Computed values

Within r2SCAN shifted to the HSE06 gap, KNaLi2(SO4)2 (space group P212121) is found to have an optical absorption edge at 1 μm⁻¹ (direct transitions only) of 8.67 eV, a calculated onset–gap separation (E_onset − E_gap) of 1.32 eV, an optical absorption edge at 10 μm⁻¹ (direct transitions only) of 9.49 eV, an α_dir(589 nm) of 0.00 per μm and a photovoltaic efficiency limit of a 0.5 μm film from direct optical transitions of 0.0 %.

Within r²SCAN, Y2MnO2Se2 (space group C2/m) is found to have an average QTAIM atomic volume of Y of 13.9 Å³, an average QTAIM atomic volume of Mn of 11.1 Å³, an average QTAIM atomic volume of O of 12.9 Å³ and an average QTAIM atomic volume of Se of 30.7 Å³.

SrAg2Au3 (space group Cmcm) was studied in r²SCAN, where its plasma frequency equals 4.17 eV, its √⟨v_F²⟩ equals 6.77 ×10⁵ m/s, its product of resistivity and mean free path equals 20.6 ×10⁻¹⁶ Ω m², its minimum plasma energy ħω_p equals 3.40 eV, its maximum plasma energy ħω_p equals 4.89 eV and its ρλ product along the best axis equals 16.2 ×10⁻¹⁶ Ω m².

Within r2SCAN+rVV10, ZnSnSbAs (space group Cc) is found to have a stiffness coefficient c11 of 104 GPa, a stiffness coefficient c12 of 23.2 GPa, a stiffness coefficient c13 of 43.0 GPa, a stiffness coefficient c22 of 104 GPa, a stiffness coefficient c23 of 43.0 GPa and a stiffness coefficient c33 of 84.9 GPa.